r2SCAN run on HfZr2C2 in No. 166 finished: heat of formation = -0.88 eV per atom